Computed values

* t-Hf0.5Zr0.5O2 (100) slab in vacuum (P42/nmc, 8 cation layers), indices defined for lattice constants 3.6, 3.6, 5.2 Å, hafnium and zirconium occupying alternate planes, double-sided adsorption with 1 NH3 per side in a 37 Å² cell: PBEsol on r2SCAN+rVV10 geometries (remark: not checked against measurements; the bare film is only metastable; it may have no barrier to the lower form; only metastable) binding energy per adsorbed NH3 relative to the pristine film (negative for favorable binding) -1.515 eV
* the first transition state in the aqueous cleavage of the Al-As bond of AlCl2(H2O)-AsH2 (a cluster model of AlAs) by OH⁻, 3 further explicit waters, etchant at 1 mol/L, hydrolysis; at this point: Al-As breaks: B3LYP-D4/C-PCM Al–As distance to the leaving group 3.364 Å, magnitude of the imaginary frequency ν‡ 122 cm-1
* alpha-alumina, complex formed by O-site C and Al-site La, charge +1, spin 1/2, about C1 symmetry, nucleus: Al with 4 O at 1.75 to 2.14 Å and 1 C at 1.94 Å, 1.94 Å from the atom with the most spin: r2SCAN on HSE06 geometries (remark: this charge is never the stable one) ∫(ρ↑ − ρ↓) dV over the atom's Voronoi cell 0.030 electrons
* beta-gallium oxide, complex formed by Ga-site Ge and a native O interstitial, charge 0, spin 1/2, on the Ga site with 4 O at a mean 1.84 Å, about C1 symmetry, nucleus: Ga with 4 O at 1.83 to 1.86 Å, 2.64 Å from the atom with the most spin: HSE06 (remark: this charge is never the stable one) C_Q(⁶⁹Ga) 25.5 MHz, EFG asymmetry parameter η 0.30, ∫(ρ↑ − ρ↓) dV over the atom's Voronoi cell -0.005 electrons, atomic s spin population ρ_s (PAW sphere) -0.002 electrons, atomic p spin population ρ_p (PAW sphere) -0.004 electrons
* OH-terminated α-cristobalite SiO2(101) with 4.9 single Si-OH groups per nm², band of the antisymmetric Si-O stretch of O bonded to two Si (one mode per cell) at the reacting site after the step O-H* + SiMe3(NMe2) → O-SiMe3* + HNMe2, A_cell = 1.6 nm²: PBEsol (remark: not checked against measurements; the product may have lower forms; rough, from few k-points) integrated IR absorption intensity per cell, summed over both in-plane polarisations 40 km/mol
* gaseous NbF5(OMe2), name: (dimethyl ether)pentafluoroniobium: ωB97M-V//ωB97X-D3(BJ) energy of the optimised cation (weakly bound fragments) relative to the cation at the neutral geometry -1.19 eV, ΔE for anion relaxation from the neutral equilibrium structure -0.80 eV
* hydroxylated monoclinic HfO2(001), with 7.6 bridging OH per nm², Hf atom (in C3H8HfN; bonded to N, and to 4 O of the surface) of the adsorbed product of the step O-H* + (O)2Hf(NEtMe)2* → (O)3Hf(NEtMe)* + HNEtMe (earlier: Hf(NEtMe)4 binds at O-H and loses NEtMe as HNEtMe, then the grafted group loses NEtMe as HNEtMe to another O-H), coverage 0.95 per nm²: r2SCAN+rVV10 (remark: the product may have lower forms) d_Hf-N 2.03 Å, shortest Hf(adsorbate)–O(surface) bond length 2.00 Å, longest Hf–O bond length to the surface 2.09 Å, height h above the top non-H atom of the adsorbate-free slab 0.8 Å
* Ru(CH2CHCHCH2)(PhEt) adsorbed on Ru(0001) precovered with 5.0 O per nm², 1.59 nm² cell, PhEt: ethylbenzene: optB88-vdW//rev-vdW-DF2 (remark: the same calculation in rev-vdW-DF2 missed its lab check on clean surfaces; a pose with a barely broken bond is lower; an adsorbed state may be short-lived; a bond is so stretched that an adsorbate may be little more than its pieces) coverage-induced change in adsorption energy from the clean surface (positive if weaker) 0.87 eV
* protolytic elimination of HI from Ti(CH3O)3I + CH3OH to form Ti(CH3O)4 in the gas phase: r2SCAN-D4//ωB97X-D3(BJ) (remark: the same calculation in ωB97M-V missed its lab check on transition metals' reaction enthalpies) reaction enthalpy ΔH_r (298 K) 24.9 kJ/mol
* polar orthorhombic (Pca21) Hf0.5Zr0.5O2 with Al on 6.25% of the cation sites and Ta on 6.25% of the cation sites, clamped to the polar phase's (001) plane at 0% biaxial strain, in its own lowest orientation, one quasi-random Hf14Zr14Al2Ta2O64 cell: r2SCAN+rVV10 effective number of nearest neighbors of Al 5.7, d_mean(Al), bond length 1.960 Å, effective number of nearest neighbors of Hf 6.6, d_mean(Hf), bond length 2.122 Å, effective number of nearest neighbors of Zr 6.6, d_mean(Zr), bond length 2.139 Å
* chd* → cyclo[CH2CHCHCHCHCH]* + H* over molybdenum (110) precovered with 10.7 fluorine atoms per nm², 1.12 nm² cell, chd: 1,3-cyclohexadiene: optB88-vdW//rev-vdW-DF2 (remark: the same calculation in rev-vdW-DF2 missed its lab check on clean surfaces' barriers; the layer has a lower arrangement that the search missed; the layer rearranges into a higher form than its reference, and a lower one may exist) E_TS(covered) − E_TS(clean), both relative to the gas phase 0.40 eV
* Al(CH3)3* → Al(CH3)2* + CH3* on Al/Ru-terminated RuAl(110): RPBE//rev-vdW-DF2 (remark: further bonds break past the saddle) activation barrier relative to the adsorbed reactant 0.11 eV, transition-state energy referenced to the vapour-phase reactant -0.61 eV